formula & space group & system & functional & remark & result \\
\hline
Zr6Ga2Al & - & (10-10) film, about 13 Å thick (on the ordered crystal's own axes), with Zn for the outermost Ga & GGA-PBEsol & - & DOS within ~0.2 eV of EF 1.474 states/eV per atom \\
YPdGa2 intermetallic & Cmcm, #63 & (010) slab, film 15.0 angstroms in thickness & GGA-PBEsol & - & DOS within ~0.2 eV of EF 0.504 states/eV per atom \\
ScRu2P2 (scandium ruthenium phosphide) & I4/mmm, #139 & - & r²SCAN+SOC & - & DOS within ~0.2 eV of EF 0.366 states/eV per atom \\
CrAl8 intermetallic & I4/mmm, #139 & (001) slab, film 7.8 angstroms in thickness & LDA & - & DOS within ~0.2 eV of EF 0.535 states/eV per atom; maximum spin magnetic moment on a single atom 3.238 μ_B \\
AgCu5 intermetallic & Cmmm, #65 & (010) slab, film 10.9 angstroms in thickness & HISS & doubtful & DOS within ~0.2 eV of EF 0.184 states/eV per atom \\
Y4PdAg2Ga intermetallic & R-3m, #166 & (10-10) slab, film 7.2 angstroms in thickness & optB88-vdW & - & DOS within ~0.2 eV of EF 0.761 states/eV per atom \\
Ti3Al7 intermetallic & C2/m, #12 & (110) slab, film 11.2 angstroms in thickness & r²SCAN+rVV10 & - & DOS within ~0.2 eV of EF 0.463 states/eV per atom \\
Mn3Co2 intermetallic & C2/m, #12 & - & LDA & - & DOS within ~0.2 eV of EF 1.432 states/eV per atom \\
L10 VIr & P4/mmm & (101) surface, 8.7 Å film & GGA-PBEsol & - & DOS within ~0.2 eV of EF 0.964 states/eV per atom \\
CaRuCuSi2 (calcium ruthenium copper silicide) & I-4m2, #119 & (100) slab, film 8.0 angstroms in thickness & GGA-PBEsol & - & DOS within ~0.2 eV of EF 0.629 states/eV per atom \\
La9Ga4 intermetallic & I4/m, #87 & (101) slab, film 9.3 angstroms in thickness & r²SCAN & - & DOS within ~0.2 eV of EF 1.079 states/eV per atom \\
IrNi4Zn5 & P4/mmm & - & LDA & - & DOS within ~0.2 eV of EF 0.408 states/eV per atom \\